DFT results

Compound & Symmetry & Method & Distance to the next valence band of its spin [eV] \\
\hline
tetragonal MnF3 & P4_2/mnm & r²SCAN+U & 1.36 \\